Calculated properties

Within r²SCAN on HSE06 geometries, In on a lattice site in diamond cubic Si [Fd$\bar{3}$m] (charge 0, spin 1/2, about Cs symmetry, nucleus: Si with 3 Si at 2.33 Å and 1 In at 2.60 Å, with the most spin) (remark: the cell is far too small for this state) is found to have a net spin on the atom (in its Voronoi cell) of 0.117 electrons. Within r²SCAN on HSE06 geometries, C on N's site next to Ge on Si's site in β-Si3N4 [P63/m] (charge 0, spin 1/2, on the N site with 3 Si at a mean 1.73 Å, about Cs symmetry, nucleus: C with 2 Si at 1.80 Å and 1 Ge at 1.86 Å, part of the defect and with the most spin) is found to have a net spin on the atom (in its Voronoi cell) of 0.736 electrons. Al on Hf's site next to interstitial H in monoclinic HfO2 [P21/c] (charge -1, spin 1/2, about C1 symmetry, nucleus: Hf with 7 O at 2.05 to 2.36 Å and 1 H at 2.56 Å, with the most spin) was studied in r²SCAN on HSE06 geometries (remark: this charge is never the stable one), where its net spin on the atom (in its Voronoi cell) equals 0.260 electrons. Within PBEsol on HSE06 geometries, the B-vacancy pair (B$_\text{Al}$–V$_\text{Al}$) in wurtzite AlN (charge 0, spin 3/2, about C1 symmetry, nucleus: Al with 4 N at 1.86 to 1.91 Å, 5.28 Å from the atom with the most spin) is found to have a net spin on the atom (in its Voronoi cell) of 0.002 electrons. The As-vacancy pair (As$_\text{Si}$–V$_\text{Si}$) in 4H-SiC (4H polytype, charge -2, spin 1/2, on the quasi-cubic site of Si and the quasi-cubic site of Si, about C1 symmetry, nucleus: Si with 4 C at 1.83 to 1.91 Å, 1.83 Å from the atom with the most spin) was studied in r²SCAN on HSE06 geometries, where its net spin on the atom (in its Voronoi cell) equals 0.003 electrons. A vacancy of Ga next to a vacancy of P in zinc-blende GaP [F-43m] (charge +1, spin 1/2, about Cs symmetry, nucleus: P with 3 Ga at 2.35 Å, with the most spin) was studied in DD-PBE0 on HSE06 geometries, where its net spin on the atom (in its Voronoi cell) equals 0.526 electrons. N on O's site next to a vacancy of O in α-Al2O3 [R-3c] (charge +2, spin 1/2, about C1 symmetry, nucleus: Al with 4 O at 1.75 to 1.96 Å and 1 N at 1.86 Å, 1.86 Å from the atom with the most spin) was studied in DD-PBE0 on HSE06 geometries, where its net spin on the atom (in its Voronoi cell) equals -0.004 electrons. Within r²SCAN on HSE06 geometries, interstitial H next to interstitial O in hexagonal La2O3 [P-3m1] (charge 0, spin 1/2, about Cs symmetry, nucleus: La with 7 O at 2.30 to 3.00 Å and 1 H at 2.70 Å, 2.54 Å from the atom with the most spin, mean of 2 alike) (remark: this charge is never the stable one) is found to have a net spin on the atom (in its Voronoi cell) of -0.008 electrons. Within PBEsol on HSE06 geometries, an Au atom occupying a Si lattice site in low quartz (SiO$_{2}$) (charge -2, spin 1/2, about C1 symmetry, nucleus: Si with 4 O at 1.56 to 1.65 Å, 3.35 Å from the atom with the most spin) is found to have a net spin on the atom (in its Voronoi cell) of 0.009 electrons. The C-vacancy pair (C$_\text{N}$–V$_\text{N}$) in Si$_{2}$N$_{2}$O [Cmc2$_{1}$] (charge +3, spin 1/2, about C1 symmetry, nucleus: Si with 1 O at 1.56 Å, 1 N at 1.64 Å and 1 C at 1.75 Å, 1.75 Å from the atom with the most spin) was studied in r²SCAN on HSE06 geometries, where its net spin on the atom (in its Voronoi cell) equals 0.011 electrons. A Cu atom occupying a Si lattice site in zinc blende SiGe [F$\bar{4}$3m] (an ordered alloy, charge 0, spin 1/2, about Cs symmetry, nucleus: Si with 4 Ge at 2.39 to 2.41 Å, 6.04 Å from the atom with the most spin, mean of 2 alike) was studied in DFT-HSE06 (remark: not the lowest state that a search found; not HSE06's ground state; probably depends on the cell's size; a mean over unlike nuclei or directions; sensitive to the k-mesh), where its net spin on the atom (in its Voronoi cell) equals 0.021 electrons, its net s spin on the atom (in its PAW sphere) equals 0.001 electrons and its net p spin on the atom (in its PAW sphere) equals 0.009 electrons. An O-site vacancy in HfZrO$_{4}$ [Pc] (polar orthorhombic phase, Hf and Zr in alternate (001) planes, charge +1, spin 1/2, on the O site with 1 Hf and 2 Zr at a mean 2.11 Å, about C1 symmetry, nucleus: Hf with 6 O at 2.03 to 2.18 Å, 3.92 Å from the atom with the most spin) was studied in DD-PBE0 on HSE06 geometries, where its net spin on the atom (in its Voronoi cell) equals 0.173 electrons. Within PBEsol on HSE06 geometries, interstitial H in quartz-type GeO$_{2}$ (charge 0, spin 1/2, about C1 symmetry, nucleus: Ge with 3 O at 1.78 to 1.82 Å, with the most spin) (remark: this charge is never the stable one) is found to have a net spin on the atom (in its Voronoi cell) of 0.376 electrons. A P atom occupying a Si lattice site in HfSiO$_{4}$ [I4$_{1}$/amd] (charge 0, spin 1/2, about C2 symmetry, nucleus: Hf with 8 O at 2.11 to 2.27 Å, 3.5 Å from the atom with the most spin, mean of 2 alike) was studied in DD-PBE0 on HSE06 geometries (remark: this charge is never the stable one), where its net spin on the atom (in its Voronoi cell) equals 0.006 electrons. Within r²SCAN on HSE06 geometries, the Al-N pair (Al$_\text{Zn}$–N$_\text{O}$) in InGaZnO$_{4}$ [P2/m] (Ga and Zn ordered in rows, charge +1, spin 1/2, on the O site with 2 Ga and 2 Zn at a mean 2.03 Å, about Cs symmetry, nucleus: O with 2 Ga at 1.89 to 2.17 Å and 2 Zn at 1.96 to 1.99 Å, 2.81 Å from the atom with the most spin, mean of 2 alike) is found to have a net spin on the atom (in its Voronoi cell) of 0.030 electrons.